Within HSE06, the (1 0 0) surface plane of GaAu2BaSi in P4/nmm (6.8 Å thick layer) is found to have a density of states within about 0.2 eV of the Fermi energy of 0.478 states/eV per atom.

The (0001) surface plane of Mo5Ta2 in R-3m (6.4 Å thick layer) was studied in PBEsol (remark: doubtful), where its density of states within about 0.2 eV of the Fermi energy equals 0.928 states/eV per atom.

Within HSE03, a sheet of monoclinic VTe2 (1-layer-thick film) is found to have a density of states within about 0.2 eV of the Fermi energy of 0.371 states/eV per atom, a degree of spin polarisation around E_F of 45.60 % and a largest atomic spin magnetic moment of 1.907 μ_B.

Within r2SCAN+SOC, Au2ThSi2 in I4/mmm is found to have a density of states within about 0.2 eV of the Fermi energy of 0.283 states/eV per atom.

The (0 0 1) surface plane of GaLa2Te in Cmcm (13.1 Å thick layer) was studied in r2SCAN+SOC, where its density of states within about 0.2 eV of the Fermi energy equals 0.765 states/eV per atom.

The (0 0 1) surface plane of Ni2Pt4Co3 in C2/m (15.0 Å thick layer) was studied in r²SCAN, where its density of states within about 0.2 eV of the Fermi energy equals 0.811 states/eV per atom, its degree of spin polarisation around E_F equals -63.53 % and its largest atomic spin magnetic moment equals 2.321 μ_B.

Within r²SCAN, the (0 1 0) surface plane of TiHfSiGe in P2_1/m (5.5 Å thick layer) is found to have a density of states within about 0.2 eV of the Fermi energy of 0.331 states/eV per atom.

Within HSE06, the (010) surface of Ta2W4Mo in Cm (11.2 Å film) is found to have a density of states within about 0.2 eV of the Fermi energy of 0.448 states/eV per atom.